First-principles data

ScCu4P2, (11-20) slab, about 8 Å thick (on the ordered crystal's own axes), with Co for the outermost Cu | DFT (PBEsol) | density of states within about 0.2 eV of the Fermi level 0.842 states/eV per atom | spin polarisation near the Fermi level -40.62 % | largest spin moment on one atom 1.186 μB
TaPt8 (space group I4/mmm), (001) surface, 7.8 Å film | HSE06 hybrid DFT | density of states within about 0.2 eV of the Fermi level 0.791 states/eV per atom
BaFeN3(010) (space group C2/m), 6.6 Å film | r2SCAN meta-GGA (remark: doubtful) | density of states within about 0.2 eV of the Fermi level 0.124 states/eV per atom | spin polarisation near the Fermi level 19.72 % | largest spin moment on one atom 1.461 μB
Ti2PdCu2Zn2 (space group R-3m) | HSE06 hybrid DFT | density of states within about 0.2 eV of the Fermi level 0.293 states/eV per atom | spin polarisation near the Fermi level -9.38 % | largest spin moment on one atom 0.519 μB
Y4ScSe4 (space group I4/m), (110) surface, 18.5 Å film | DFT (PBEsol) | density of states within about 0.2 eV of the Fermi level 0.756 states/eV per atom
Li3SmBi2 (space group P-3m1) | PBEsol+SOC | density of states within about 0.2 eV of the Fermi level 1.798 states/eV per atom | largest spin moment on one atom 5.379 μB | largest orbital moment on one atom, in size 2.118 μB
Hf5MnFe4(110) (space group P4/mmm), 8.8 Å film | HSE06 hybrid DFT | density of states within about 0.2 eV of the Fermi level 0.358 states/eV per atom | spin polarisation near the Fermi level -1.08 % | largest spin moment on one atom 3.732 μB
LaCoSb2 (space group P4/nmm) | HSE06 hybrid DFT | density of states within about 0.2 eV of the Fermi level 0.275 states/eV per atom | spin polarisation near the Fermi level 3.28 % | largest spin moment on one atom 1.903 μB
ScPdAuZn (space group F-43m) | r2SCAN+D3(BJ) | density of states within about 0.2 eV of the Fermi level 0.438 states/eV per atom | mean Fermi velocity 7.420 10⁵ m/s
LaCoGe2, (001) slab, about 8 Å thick, with Cu for the outermost Co | HSE06 hybrid DFT | density of states within about 0.2 eV of the Fermi level 0.313 states/eV per atom
Au3Ag4, (001) slab, about 12 Å thick | DFT (PBEsol) (remark: doubtful) | density of states within about 0.2 eV of the Fermi level 0.254 states/eV per atom
ZrNbGa (space group I4/mmm) | HSE06 hybrid DFT | density of states within about 0.2 eV of the Fermi level 0.695 states/eV per atom
yttrium hypocarbide (Y2C), (10-11) slab, about 9 Å thick, with Sc for the outermost Y | DFT-LDA | density of states within about 0.2 eV of the Fermi level 0.996 states/eV per atom
TaCoAl2(110) (space group P4/mmm), 6.0 Å film | DFT (PBEsol) | density of states within about 0.2 eV of the Fermi level 0.869 states/eV per atom | largest spin moment on one atom 0.585 μB
WZnAl2 (space group I-4m2) | SCAN+rVV10 | density of states within about 0.2 eV of the Fermi level 0.115 states/eV per atom
AlB3P2As2 (space group P3m1) | r2SCAN meta-GGA | density of states within about 0.2 eV of the Fermi level 0.117 states/eV per atom
Ru2NiAl2 (space group I4mm), (110) surface, 6.2 Å film | HSE06 hybrid DFT | density of states within about 0.2 eV of the Fermi level 0.454 states/eV per atom
PdF3 (space group P321), (10-10) surface, 10.9 Å film | DFT (PBEsol) | density of states within about 0.2 eV of the Fermi level 0.687 states/eV per atom
VSn2Se6 (space group P-31m) | r2SCAN+rVV10 (remark: doubtful: the cells may differ in a second way, such as a distortion that only some of them made, so their differences needn't come from the stated change) | density of states within about 0.2 eV of the Fermi level 0.390 states/eV per atom
Ca3RhSn3(001) (space group C2/m), 14.2 Å film | DFT (PBEsol) | density of states within about 0.2 eV of the Fermi level 0.562 states/eV per atom
Hf2ZnSi, (010) slab, about 9 Å thick (on the ordered crystal's own axes), with Hg for the outermost Zn | r2SCAN meta-GGA | density of states within about 0.2 eV of the Fermi level 0.801 states/eV per atom
Fe2CoPd3 (space group P4/mmm), (110) surface, 11.2 Å film | DFT (PBEsol) | density of states within about 0.2 eV of the Fermi level 0.981 states/eV per atom | spin polarisation near the Fermi level -68.59 % | largest spin moment on one atom 3.164 μB
ordered V2Ge0.5Si0.5N (space group P-6m2) | vdW-DF3-opt2 | density of states within about 0.2 eV of the Fermi level 0.841 states/eV per atom
TaNb3C2 (space group Pmn21), (010) surface, 10.9 Å film | r2SCAN meta-GGA | density of states within about 0.2 eV of the Fermi level 0.556 states/eV per atom
Ti3Co2Cu (space group P-3m1), (10-10) surface, 10.9 Å film | DFT (PBEsol) | density of states within about 0.2 eV of the Fermi level 1.152 states/eV per atom | largest spin moment on one atom 0.000 μB
BaCu2In(10-10) (space group P63/mmc), 3.9 Å film | DFT-LDA (remark: doubtful) | density of states within about 0.2 eV of the Fermi level 0.697 states/eV per atom
La2AuGe, (110) slab, about 10 Å thick (on the ordered crystal's own axes), with Ce for the outermost La | DFT (PBEsol) | density of states within about 0.2 eV of the Fermi level 2.914 states/eV per atom | spin polarisation near the Fermi level 72.47 % | largest spin moment on one atom 0.992 μB
La6RuTe5(010) (space group C2/m), 13.4 Å film | SCAN+rVV10 | density of states within about 0.2 eV of the Fermi level 0.756 states/eV per atom
TiNb(110) (space group P4/nmm), 6.9 Å film | OFR2 | density of states within about 0.2 eV of the Fermi level 1.657 states/eV per atom
Cr3Pd7 (space group C2/m) | DFT (PBEsol) (remark: not the ground state) | density of states within about 0.2 eV of the Fermi level 1.173 states/eV per atom | spin polarisation near the Fermi level 65.39 % | shear modulus (Hill average) 78.95 GPa | Young's modulus (Hill average) 206.6 GPa | largest spin moment on one atom 2.950 μB | Poisson's ratio (Hill average) 0.308
AuAg8, (110) slab, about 12 Å thick ({100} on the underlying cubic axes), with In for the outermost Ag | r2SCAN meta-GGA | density of states within about 0.2 eV of the Fermi level 0.350 states/eV per atom
Ca2W2N5(001) (space group C2/m), 11.4 Å film | optB88-vdW | density of states within about 0.2 eV of the Fermi level 0.272 states/eV per atom